According to r²SCAN, TaNiSi [Pnma] has a formation energy from the elements of -0.71 eV per atom.
According to r²SCAN, monoclinic Fe$_2$Pt$_3$Al [C2/m, No. 12] has a maximum local magnetic moment of 3.23 μB, a magnetisation μ$_{0M}$ of 0.96 T, a magnitude of the spin polarisation of the Fermi-level density of states of 38 % and an energy change from FM to the most stable non-FM ordering of 39 meV per magnetic atom.
According to HSE06, as a correction to r2SCAN+rVV10, the (1 3 0) surface of orthorhombic CsLa$_2$CuSe$_4$ [Cmcm, No. 63] has an ionization energy (HSE06) of 4.67 eV and a depth of the HSE06 conduction band edge below the vacuum level at the most stable surface of 2.87 eV.
At the r2SCAN+rVV10 level, HfZr2Se6 [P-3m1] shows a magnetic moment per atom of 0.00 μB/atom.
According to r2SCAN+rVV10, cubic NaLi$_2$Bi [Fm-3m, No. 225] has a shear modulus of 23 GPa and a Young's modulus E of 54 GPa.
At the r²SCAN level, the (0 1 0) surface of monoclinic Tb$_2$MgIr$_2$ [C2/c, No. 15] shows a work function of 3.50 eV.
According to evGW0, triclinic TlAg$_{23}$S$_8$F$_8$ [P1, No. 1] has a computed E$_g$ of 1.55 eV.
At the r²SCAN level, the (1 0 0) surface of orthorhombic Tm$_2$Ir$_2$Cu [Immm, No. 71] shows a work function of 3.83 eV.
According to r²SCAN, orthorhombic La$_5$In$_2$Bi$_2$ [Cmce, No. 64] has a formation energy from the elements of -0.90 eV per atom.
At the r2SCAN+rVV10 level, monoclinic Ag$_2$TeO$_3$ [P2$_1$/c, No. 14] shows a shear modulus of 11 GPa and a Young's modulus E of 30 GPa.
At the r2SCAN+rVV10 level, the (0001) surface of rhombohedral PrIrCl [R-3m, No. 166] shows a work function of 4.54 eV.
According to r2SCAN+rVV10, the (100) surface of Ag2CdGeTe2S2 [C2] has a surface energy of 0.35 J/m^2.
According to r2SCAN+rVV10, triclinic Ag$_{16}$CuIn$_{15}$Te$_{24}$Se$_8$ [P1, No. 1] has a K$_0$ of 47 GPa.
According to r2SCANh, triclinic Bi$_{17}$In$_6$AsO$_{36}$ [P1, No. 1] has a computed band gap with SOC of 2.94 eV and a density of 8.26 g cm⁻³.
According to GGA-PBEsol, the dilute limit of Ca doping in triclinic ScTi$_9$N$_9$ [P-1, No. 2] has a heat of solution of calcium on the scandium sublattice of 1.06 eV, a solution energy of Ca on the Sc site at saturation of 1.06 eV and a relaxation volume of Ca on the Sc site of 3.7 Å³.
At the r2SCANh level, rhombohedral NaInSe$_2$ [R-3m, No. 166] shows a magnetic moment per atom of 0.00 μB/atom.
According to r²SCAN, the (1 0 0) surface of cubic NbGe [P2$_1$3, No. 198] has a work function of 4.08 eV.
At the derived from a search for surface states (r2SCAN) level, tetragonal BiAsO$_4$ [I4$_1$/a, No. 88] (remark: may differ on a face or cut of like energy) shows a bulk bandgap retention at the surface with a semilocal functional of 100 %.
At the r2SCAN+rVV10 level, orthorhombic Bi$_3$AlO$_6$ [Cmc2$_1$, No. 36] shows a formation energy from the elements of -1.78 eV per atom.
According to evGW0 from r2SCAN, monoclinic Sn$_3$GeO$_5$ [P2$_1$, No. 4] has a minimum direct band gap (evGW0) of 3.42 eV.
At the r²SCAN level, rhombohedral Ba$_4$ZnO [R-3m, No. 166] shows a density of 4.36 g cm⁻³, an energy above the convex hull of competing phases of 184 meV atom⁻¹, a cohesion energy of 2.90 eV per atom and an electronic density of states at the Fermi level N(E$_F$) of 0.64 per eV per atom.
At the r²SCAN level, orthorhombic Mo$_{16}$Ni$_{31}$Ru [Fmm2, No. 42] shows a computed E$_g$ of 0.00 eV.
According to HSE06, as a correction to r2SCAN, the (110) surface of Lu2MoO6 [C2/c] (remark: about 1.5 eV less on a face of like energy) has a HSE06 electron affinity of 5.59 eV and an ionization energy (HSE06) of 9.04 eV.
At the r²SCAN level, the (10-10) surface of Hf3AlC2 MAX phase [P63/mmc] shows a work function of 3.72 eV.
At the the study of doping limits (r2SCAN+rVV10, against HSE06's band edges) level, trigonal MgZn$_4$Te$_5$ [P3m1, No. 156] shows an n-type Fermi-level pinning position below the conduction band edge of 0.41 eV.
At the r²SCAN level, the (100) surface of GeSeS [P21/c] shows an IP of 6.36 eV.
At the r2SCAN+rVV10 level, Ca2Ga3Ge [P3m1] shows a computed E$_g$ of 0.00 eV.
According to r²SCAN, tetragonal V$_{54}$B [P4/mmm, No. 123] (treated as non-magnetic) has a cell volume per atom of 13.2 A^3/atom.
According to r²SCAN, the (11-20) surface of hexagonal Tb$_5$NiPb$_3$ [P6$_3$/mcm, No. 193] (treated as non-magnetic) has a surface energy of 1.04 J/m^2.
At the r²SCAN level, Ba8Ca3Nb5O24 [I4/mmm] shows a density of 5.74 g cm⁻³, an energy above the convex hull of competing phases of 36 meV atom⁻¹, a cohesion energy of 6.24 eV per atom and an electronic density of states at the Fermi level N(E$_F$) of 0.24 per eV per atom.
At the r2SCAN+rVV10 level, monoclinic Mg$_2$CdS$_3$ [Cc, No. 9] shows a cell volume per atom of 23.2 A^3/atom.
According to r²SCAN, the (1 0 0) surface of monoclinic RbBiSiS$_4$ [P2$_1$/c, No. 14] (remark: perhaps lowered by a distortion) has a surface energy of 0.22 J/m^2.